{"compound": "Ga5P3As2", "space_group": "R3m, No. 160", "method": "PBE", "effective mass of electrons [m_e]": 0.06}
{"compound": "AlIn5P6", "space_group": "Cm, No. 8", "system": "+1.5% uniaxial strain along [001]", "method": "r²SCAN", "effective mass of electrons [m_e]": 0.10}
{"compound": "Sc2InAlO6", "space_group": "P-6m2", "method": "SCAN", "effective mass of electrons [m_e]": 0.59}
{"compound": "Cs4SnS4", "space_group": "P-43m", "method": "PBEsol", "effective mass of electrons [m_e]": 0.52}